Computed values

monoclinic CoPt<sub>3</sub>GeSi<sub>3</sub> [#6] was studied in DFT-PBE, where its near-Fermi-level density of states (DOS, window half-width ≈ 0.2 eV) equals 0.298 states/eV per atom.
Within DFT (r2SCAN), tetragonal Co<sub>2</sub>GaAl [#123] (uniaxially strained by +3% along [110]) is found to have a near-Fermi-level density of states (DOS, window half-width ≈ 0.2 eV) of 0.487 states/eV per atom and a mean Fermi velocity ⟨v<sub>F</sub>⟩ of 2.370 10⁵ m/s.
tetragonal SiPdGe [#129] was studied in DFT (r2SCAN), where its near-Fermi-level density of states (DOS, window half-width ≈ 0.2 eV) equals 0.557 states/eV per atom.
Sr2MnFeO6 [P4/mmm] was studied in DFT (LDA), where its near-Fermi-level density of states (DOS, window half-width ≈ 0.2 eV) equals 0.356 states/eV per atom, its spin polarization near the Fermi level equals 34.92 % and its largest on-site spin moment equals 2.640 μ_B.